{"compound": "Ga2STe2", "space_group": "Imm2", "system": "+1.5% biaxial strain in the (100) plane, other dimensions held", "method": "r2SCAN meta-GGA", "hole mass (harmonic mean over directions) [m_e]": 0.453, "energy relative to the unstrained cell [meV/atom]": 2.564, "mean in-plane stress, positive in tension [GPa]": 0.983}
{"compound": "SnS2", "space_group": "R-3m", "method": "rev-vdW-DF2", "hole mass (harmonic mean over directions) [m_e]": 0.922}
{"compound": "RbTlCu4Cl4I2", "space_group": "Pm", "method": "SG4", "remark": "doubtful", "hole mass (harmonic mean over directions) [m_e]": 6.793}
{"compound": "Ca2AlTaO6", "space_group": "Fm-3m", "method": "DFT (PBEsol)", "remark": "doubtful", "hole mass (harmonic mean over directions) [m_e]": 1.116}
{"compound": "SrTi3O7", "space_group": "P21/m", "system": "+2% uniaxial strain along [100]", "method": "r2SCAN meta-GGA", "hole mass (harmonic mean over directions) [m_e]": 2.404, "energy relative to the unstrained cell [meV/atom]": 2.111, "uniaxial stress, positive in tension [GPa]": 2.930}
{"compound": "Mg2HfZrN4", "space_group": "P2/m", "method": "DFT (PBEsol)", "hole mass (harmonic mean over directions) [m_e]": 0.463, "shear modulus (Hill average) [GPa]": 135.0, "Young's modulus (Hill average) [GPa]": 327.4, "Poisson's ratio (Hill average)": 0.213, "longitudinal speed of sound in a polycrystal [km/s]": 7.306}
{"compound": "C22H8NiO6S12", "space_group": "P21/c", "system": "at 3 GPa", "method": "r2SCAN+D3(BJ)", "hole mass (harmonic mean over directions) [m_e]": 1.353}
{"compound": "MgCdCoAs2O8", "space_group": "P1", "method": "DFT (PBEsol)", "remark": "doubtful", "hole mass (harmonic mean over directions) [m_e]": 4.970}
{"compound": "ZnCN2", "space_group": "P63/mmc", "method": "DFT-LDA", "remark": "doubtful", "hole mass (harmonic mean over directions) [m_e]": 1.269}
{"compound": "MgV2O2F8", "space_group": "C2/m", "system": "+2% biaxial strain in the (001) plane", "method": "rev-vdW-DF2", "remark": "doubtful", "hole mass (harmonic mean over directions) [m_e]": 9.275}
{"compound": "GaLuO3", "space_group": "R3m", "method": "rev-vdW-DF2", "hole mass (harmonic mean over directions) [m_e]": 1.359}
{"compound": "Li2ZnSiSe2Te2", "space_group": "C2", "method": "DFT (PBEsol)", "hole mass (harmonic mean over directions) [m_e]": 0.952, "shear modulus (Hill average) [GPa]": 13.74, "Young's modulus (Hill average) [GPa]": 36.58, "Poisson's ratio (Hill average)": 0.331, "longitudinal speed of sound in a polycrystal [km/s]": 3.546}
{"compound": "CaAt2", "space_group": "P-3m1", "method": "r2SCAN+rVV10", "hole mass (harmonic mean over directions) [m_e]": 0.538}
{"compound": "MgCu2SiSe4", "space_group": "Pmn21", "system": "+3% biaxial strain in the (010) plane", "method": "DFT (PBEsol)", "remark": "doubtful", "hole mass (harmonic mean over directions) [m_e]": 0.698}
{"compound": "Cu3ScAl2Se6", "space_group": "C2", "method": "rVV10", "hole mass (harmonic mean over directions) [m_e]": 0.564, "shear modulus (Hill average) [GPa]": 14.08, "Young's modulus (Hill average) [GPa]": 36.43, "Poisson's ratio (Hill average)": 0.294}
{"compound": "TlNO2", "space_group": "P3121", "method": "DFT (PBEsol)", "hole mass (harmonic mean over directions) [m_e]": 1.312}
{"compound": "chalcopyrite CuBSe2", "method": "r2SCAN meta-GGA", "hole mass (harmonic mean over directions) [m_e]": 0.392}
{"compound": "AgGaOS", "space_group": "P21/c", "method": "r2SCAN meta-GGA", "hole mass (harmonic mean over directions) [m_e]": 1.034, "median energy of the optical transitions [eV]": 6.211}
{"compound": "SrPbW2O8", "space_group": "I-4", "system": "on the lattice of BaSrW2O8", "method": "GAM", "hole mass (harmonic mean over directions) [m_e]": 2.644}
{"compound": "NiPS3", "space_group": "C2/m", "system": "+3% uniaxial strain along [100]", "method": "rev-vdW-DF2", "remark": "doubtful: the gap is so narrow that the bands may be inverted", "hole mass (harmonic mean over directions) [m_e]": 0.748}
{"compound": "Cu4Al4Se7S", "space_group": "Imm2", "method": "WC", "hole mass (harmonic mean over directions) [m_e]": 0.381}
{"compound": "GeBi4Se7", "space_group": "P-3m1", "method": "DFT-LDA", "hole mass (harmonic mean over directions) [m_e]": 0.194}
{"compound": "monoclinic Ga2Se3", "system": "+1.8% shear strain between [100] and [010]", "method": "GLLB-SC", "hole mass (harmonic mean over directions) [m_e]": 0.415}
{"compound": "Na2CdGeSe3Te", "space_group": "Cm", "method": "SOGGA", "hole mass (harmonic mean over directions) [m_e]": 0.758}
{"compound": "Gd2CN2O2", "space_group": "P-3m1", "system": "+0.75% biaxial strain in the (0001) plane", "method": "r2SCAN meta-GGA", "hole mass (harmonic mean over directions) [m_e]": 3.623, "largest spin moment on one atom [μB]": 6.919, "energy relative to the unstrained cell [meV/atom]": 1.028, "mean in-plane stress, positive in tension [GPa]": 1.494}
{"compound": "CO2 phase I", "method": "optB88-vdW", "remark": "doubtful", "hole mass (harmonic mean over directions) [m_e]": 4.015}
{"compound": "Sc2S2Te", "space_group": "Immm", "system": "+1.5% biaxial strain in the (001) plane", "method": "GLLB-SC", "hole mass (harmonic mean over directions) [m_e]": 0.344}
{"compound": "NaCuS", "space_group": "P63/mmc", "method": "r2SCAN meta-GGA", "hole mass (harmonic mean over directions) [m_e]": 0.300}
{"compound": "Na2Ga2SeTe3", "space_group": "Fmm2", "system": "+2.4% biaxial strain in the (010) plane", "method": "DFT-LDA", "remark": "doubtful: the gap is so narrow that the bands may be inverted", "hole mass (harmonic mean over directions) [m_e]": 0.493}
{"compound": "Ba2LuScAu2Te6", "space_group": "C2/m", "method": "DFT (PBEsol)", "remark": "doubtful: the gap is so narrow that the bands may be inverted", "hole mass (harmonic mean over directions) [m_e]": 0.231}
{"compound": "Cd6TiO8", "space_group": "Fm-3m", "method": "r2SCAN meta-GGA", "hole mass (harmonic mean over directions) [m_e]": 0.890}
{"compound": "C6H8N2O2", "space_group": "P21/c", "system": "at 8 GPa", "method": "OFR2", "hole mass (harmonic mean over directions) [m_e]": 1.798}